Computed values

When the Ba-La-Co-Cu compound Ba3La6CoCu2 [P-31m, trigonal] is calculated with PET-OMat-S (machine-learned potential), the ΔH_f is 0.0 eV per atom. We ran BEEF-vdW on W2Cr2CN3 [P-6m2, hexagonal] (remark: doubtful: it includes the strain energy of another functional's geometry) and found that its ΔH_f is -0.1 eV per atom. When PbGe3STe2Se [Cm] is calculated with PET-OMat-S (machine-learned potential), the ΔH_f is -0.2 eV per atom. We ran PET-MAD-S 1.6 (machine-learned potential) on IrSb [P63/mmc] and found that its ΔH_f is -0.2 eV per atom. When the zirconium iridium antimonide Zr6IrSb2 [P-62m, hexagonal] is calculated with DFT-PBEsol, the ΔH_f is -0.7 eV per atom. When Cd5S3Se2 [Immm] is calculated with DFT-r2SCAN, the ΔH_f is -0.7 eV per atom. When the Pd-Cu-Al compound Pd2Cu7Al3 [Imm2, orthorhombic] is calculated with PET-OMat-S (machine-learned potential), the ΔH_f is -0.3 eV per atom. We ran DFT-r2SCAN on Cu4ScInAl2S4Se4 [C2] and found that its ΔH_f is -0.9 eV per atom. We ran DFT-HSE06 on Ba2Pb2Hf3ZrO12 [P-4m2] and found that its ΔH_f is -3.0 eV per atom. When the Ti-Rh-Al compound Ti6Rh7Al16 [Fm-3m, cubic] is calculated with DFT-HSE06 (remark: doubtful: it includes the strain energy of another functional's geometry), the ΔH_f is -0.9 eV per atom. We ran optB86b-vdW on ordered Mo0.5W0.5Pt2Si3 [Pm, monoclinic] (remark: doubtful: it includes the strain energy of another functional's geometry) and found that its ΔH_f is -0.6 eV per atom. We ran r2SCAN+rVV10 on the Ba-Sr-Pd compound Ba2Sr3Pd [Immm, orthorhombic] and found that its ΔH_f is -0.2 eV per atom. When SrAuBi [P-6m2] is calculated with r2SCAN+D3(BJ)-ATM, the ΔH_f is -0.8 eV per atom. When the osmium bismuth selenide OsBiSe [P21/c, monoclinic] is calculated with DFT-PBEsol (remark: doubtful: it includes the strain energy of another functional's geometry), the ΔH_f is 0.1 eV per atom. When V5Pd [C2/m] is calculated with MS-PBEl (remark: doubtful: it includes the strain energy of another functional's geometry), the ΔH_f is -0.2 eV per atom. We ran PET-MAD-S 1.6 (machine-learned potential) on ordered Ta0.75Nb0.25W [Pmmm, orthorhombic] and found that its ΔH_f is -0.1 eV per atom.